First-principles data

Formula	Functional	Remark	Ead, free-atom reference (negative for exothermic adsorption) [eV]
single Ru adatom on the Cu_0.75Ti_0.25 top layer of Cu(111)	RPBE	the same calculation in r2SCAN+rVV10 missed its lab check on metal adatoms; the added element's arrangement is assumed	-4.667